Al₅Mn₂(0001) (space group No. 194) / r2SCAN (remark: on the first side of (0001), N next to Al, H to Al and Mn) / activation barrier Ea for NH₃(ads) dissociation calculated with the r2SCAN functional: 0.88 eV / ETS for NH₃ dissociation in r2SCAN: -0.2 eV
PrCuGe2 (space group Cmcm), (131) surface / r2SCAN (remark: on (131), N next to Pr, H to Ge and Pr) / activation barrier Ea for NH₃(ads) dissociation calculated with the r2SCAN functional: 1.42 eV / energy barrier for dissociating gaseous NH₃ on the surface (r²SCAN): 0.52 eV / ETS for NH₃ dissociation in r2SCAN: 0.516 eV
ordered Ta₀.₅Nb₀.₅C(10-14) (space group No. 166) / r2SCAN (remark: on (10−14), N next to Ta, H to C and Ta) / activation barrier Ea for NH₃(ads) dissociation calculated with the r2SCAN functional: 1.17 eV / energy barrier for dissociating gaseous NH₃ on the surface (r²SCAN): 0.32 eV / ETS for NH₃ dissociation in r2SCAN: 0.318 eV
NbTiB₄(10-12) (space group No. 191) / r2SCAN (remark: on (10−12), N next to Ti, H to B and Ti) / activation barrier Ea for NH₃(ads) dissociation calculated with the r2SCAN functional: 1.17 eV / energy barrier for dissociating gaseous NH₃ on the surface (r²SCAN): 0.20 eV / final-state energy for NH₃ dissociation onto adjacent sites (r2SCAN): -1.10 eV / ETS for NH₃ dissociation in r2SCAN: 0.197 eV
Co4Be3Ge (space group P4/mmm), (112) surface / r2SCAN (remark: on (112), next to Co) / activation barrier Ea for NH₃(ads) dissociation calculated with the r2SCAN functional: 0.89 eV / ETS for NH₃ dissociation in r2SCAN: -0.113 eV
Bi₂CoZr₄(110) (space group No. 140) / r2SCAN (remark: on (110), next to Zr) / activation barrier Ea for NH₃(ads) dissociation calculated with the r2SCAN functional: 0.44 eV / ETS for NH₃ dissociation in r2SCAN: -0.512 eV
CrB-type YSi(010) / r2SCAN (remark: on (010), N next to Y, H to Si and Y) / activation barrier Ea for NH₃(ads) dissociation calculated with the r2SCAN functional: 0.91 eV / energy barrier for dissociating gaseous NH₃ on the surface (r²SCAN): 0.02 eV / final-state energy for NH₃ dissociation onto adjacent sites (r2SCAN): -1.27 eV / ETS for NH₃ dissociation in r2SCAN: 0.017 eV
β′-AlTiNi₂(110) / r2SCAN (remark: on (110), N next to Ti, H to Ni and Ti) / activation barrier Ea for NH₃(ads) dissociation calculated with the r2SCAN functional: 0.85 eV / ETS for NH₃ dissociation in r2SCAN: -0.449 eV
SnTl₂Sr₃(010) (space group No. 65) / r2SCAN (remark: on (010), N next to Sr, H to Sr and Tl) / activation barrier Ea for NH₃(ads) dissociation calculated with the r2SCAN functional: 1.11 eV / energy barrier for dissociating gaseous NH₃ on the surface (r²SCAN): 0.42 eV / final-state energy for NH₃ dissociation onto adjacent sites (r2SCAN): -0.71 eV / ETS for NH₃ dissociation in r2SCAN: 0.423 eV
Ta3Al (space group Pm-3n), (211) surface / r2SCAN (remark: on (211), next to Ta) / activation barrier Ea for NH₃(ads) dissociation calculated with the r2SCAN functional: 0.73 eV / ETS for NH₃ dissociation in r2SCAN: -0.719 eV
Ba4AlSi3 (space group Pmm2), (010) surface / r2SCAN (remark: on the BaSi side of (010), N next to Ba, H to Ba and Si) / activation barrier Ea for NH₃(ads) dissociation calculated with the r2SCAN functional: 0.69 eV / ETS for NH₃ dissociation in r2SCAN: -0.126 eV
Tb3Dy2S6 (space group C2/m), (10-1) surface / r2SCAN (remark: on (10−1), next to Tb) / activation barrier Ea for NH₃(ads) dissociation calculated with the r2SCAN functional: 1.93 eV / energy barrier for dissociating gaseous NH₃ on the surface (r²SCAN): 0.95 eV / final-state energy for NH₃ dissociation onto adjacent sites (r2SCAN): -0.40 eV / ETS for NH₃ dissociation in r2SCAN: 0.946 eV
FeY₃Ge₃(20-1) (space group No. 12) / r2SCAN (remark: on (20−1), N next to Y, H to Fe and Y) / activation barrier Ea for NH₃(ads) dissociation calculated with the r2SCAN functional: 0.79 eV / final-state energy for NH₃ dissociation onto adjacent sites (r2SCAN): -1.35 eV / ETS for NH₃ dissociation in r2SCAN: -0.197 eV
Eu₃Ge₅(111) (space group No. 63) / r2SCAN (remark: on (111), N next to Eu, H to Eu and Ge) / activation barrier Ea for NH₃(ads) dissociation calculated with the r2SCAN functional: 0.90 eV / energy barrier for dissociating gaseous NH₃ on the surface (r²SCAN): 0.14 eV / final-state energy for NH₃ dissociation onto adjacent sites (r2SCAN): -0.73 eV / ETS for NH₃ dissociation in r2SCAN: 0.141 eV
SrCoSi (space group P4/nmm), (001) surface / r2SCAN (remark: on (001), N next to Sr, H to Si and Sr) / activation barrier Ea for NH₃(ads) dissociation calculated with the r2SCAN functional: 0.89 eV / energy barrier for dissociating gaseous NH₃ on the surface (r²SCAN): 0.31 eV / final-state energy for NH₃ dissociation onto adjacent sites (r2SCAN): -1.21 eV / ETS for NH₃ dissociation in r2SCAN: 0.308 eV
ZnCo₃Dy₃(021) (space group No. 63) / r2SCAN (remark: on (021), N next to Co and Dy, H to Co) / activation barrier Ea for NH₃(ads) dissociation calculated with the r2SCAN functional: 0.61 eV / ETS for NH₃ dissociation in r2SCAN: -0.378 eV
CaCo2Si3 (space group Cmcm), (100) surface / r2SCAN (remark: on the CaSi side of (100), N next to Ca, H to Ca and Si) / activation barrier Ea for NH₃(ads) dissociation calculated with the r2SCAN functional: 0.66 eV / ETS for NH₃ dissociation in r2SCAN: -0.156 eV
Zr₅BN₄(001) (space group No. 87) / r2SCAN (remark: on (001), N next to Zr, H to B and Zr) / activation barrier Ea for NH₃(ads) dissociation calculated with the r2SCAN functional: 0.74 eV / final-state energy for NH₃ dissociation onto adjacent sites (r2SCAN): -1.04 eV / ETS for NH₃ dissociation in r2SCAN: -0.068 eV
Sn₂La(010) (space group No. 65) / r2SCAN (remark: on (010), N next to La, H to La and Sn) / activation barrier Ea for NH₃(ads) dissociation calculated with the r2SCAN functional: 1.44 eV / energy barrier for dissociating gaseous NH₃ on the surface (r²SCAN): 0.70 eV / ETS for NH₃ dissociation in r2SCAN: 0.703 eV
Pr₄SbTe₃(100) (space group No. 139) / r2SCAN (remark: on (100), N next to Pr, H to Pr and Sb) / activation barrier Ea for NH₃(ads) dissociation calculated with the r2SCAN functional: 1.74 eV / energy barrier for dissociating gaseous NH₃ on the surface (r²SCAN): 0.85 eV / ETS for NH₃ dissociation in r2SCAN: 0.855 eV
CoTiSi(101) (space group No. 62) / r2SCAN (remark: on (101), N next to Ti, H to Co and Ti) / activation barrier Ea for NH₃(ads) dissociation calculated with the r2SCAN functional: 0.59 eV / ETS for NH₃ dissociation in r2SCAN: -0.69 eV
Ni₂ZnO₄(110) (space group No. 88) / r2SCAN (remark: on (110), N next to Ni, H to Ni and O) / activation barrier Ea for NH₃(ads) dissociation calculated with the r2SCAN functional: 1.31 eV / ETS for NH₃ dissociation in r2SCAN: -0.153 eV
NaBa2O (space group Cmme), (001) surface / r2SCAN (remark: on (001), N next to Ba, H to Ba and Na) / activation barrier Ea for NH₃(ads) dissociation calculated with the r2SCAN functional: 1.14 eV / energy barrier for dissociating gaseous NH₃ on the surface (r²SCAN): 0.59 eV / ETS for NH₃ dissociation in r2SCAN: 0.591 eV
HfZrAu2Ga2 (space group P-6m2), (0001) surface / r2SCAN (remark: on the Hf side of (0001), N next to Hf, H to Au and Hf) / activation barrier Ea for NH₃(ads) dissociation calculated with the r2SCAN functional: 0.86 eV / ETS for NH₃ dissociation in r2SCAN: -0.653 eV
La₉Sb₅O₅(001) (space group No. 85) / r2SCAN (remark: on (001), N next to La, H to La and Sb) / activation barrier Ea for NH₃(ads) dissociation calculated with the r2SCAN functional: 1.37 eV / energy barrier for dissociating gaseous NH₃ on the surface (r²SCAN): 0.65 eV / ETS for NH₃ dissociation in r2SCAN: 0.647 eV
In₃Ba₇O₂(010) (space group No. 65) / r2SCAN (remark: on the Ba2O side of (010), N next to Ba, H to Ba and O) / activation barrier Ea for NH₃(ads) dissociation calculated with the r2SCAN functional: 0.27 eV / ETS for NH₃ dissociation in r2SCAN: -0.173 eV
Er₃Sb₂Se(010) (space group No. 71) / r2SCAN (remark: on (010), N next to Er, H to Er and Sb) / activation barrier Ea for NH₃(ads) dissociation calculated with the r2SCAN functional: 1.63 eV / energy barrier for dissociating gaseous NH₃ on the surface (r²SCAN): 0.54 eV / ETS for NH₃ dissociation in r2SCAN: 0.536 eV
CrB-type YbSi(010) / r2SCAN (remark: on (010), N next to Yb, H to Si and Yb) / activation barrier Ea for NH₃(ads) dissociation calculated with the r2SCAN functional: 0.80 eV / energy barrier for dissociating gaseous NH₃ on the surface (r²SCAN): 0.01 eV / final-state energy for NH₃ dissociation onto adjacent sites (r2SCAN): -0.60 eV / ETS for NH₃ dissociation in r2SCAN: 0.014 eV
ZnTi₄N₂(130) (space group No. 63) / r2SCAN (remark: on (130), next to Ti) / activation barrier Ea for NH₃(ads) dissociation calculated with the r2SCAN functional: 0.57 eV / ETS for NH₃ dissociation in r2SCAN: -0.562 eV
ScZr2N2 (space group R-3m), (01-15) surface / r2SCAN (remark: on (01−15), nearest to Zr) / activation barrier Ea for NH₃(ads) dissociation calculated with the r2SCAN functional: 0.55 eV / ETS for NH₃ dissociation in r2SCAN: -0.258 eV / final-state energy for NH₃ dissociation onto adjacent sites (r2SCAN): -3.32 eV
L21 Ni₂MgSb(110) / r2SCAN (remark: on (110), N next to Mg, H to Ni) / activation barrier Ea for NH₃(ads) dissociation calculated with the r2SCAN functional: 1.08 eV / energy barrier for dissociating gaseous NH₃ on the surface (r²SCAN): 0.07 eV / final-state energy for NH₃ dissociation onto adjacent sites (r2SCAN): -1.52 eV / ETS for NH₃ dissociation in r2SCAN: 0.072 eV
MnMoZr(103) (space group No. 74) / r2SCAN (remark: on (103), N next to Mn and Zr, H to Zr) / activation barrier Ea for NH₃(ads) dissociation calculated with the r2SCAN functional: 0.96 eV / ETS for NH₃ dissociation in r2SCAN: -0.212 eV